alpha-quartz SiO2 [P3221], F on O's site next to Hf on Si's site, in its lowest form at each charge; DD-r2SCAN (remark: not checked against measurements); relaxation volume in charge state +1 with the Fermi level at the valence band maximum: 7.9 Å^3; trace of the relaxation volume tensor for q = +1, EF at the CBM: 28.5 Å^3; dE_f/dε_∥ ((001) biaxial strain, tension positive, charge state +1, EF = E_VBM): -38 meV/%; strain derivative of the defect formation energy for uniaxial stress along [100] (tensile strain positive), charge state +1, EF at the VBM, minimum over defect orientations: -62 meV/%; formation energy change per unit tensile strain under [100] uniaxial stress, highest value over orientations, q = +1, EF at the valence band maximum: 31 meV/%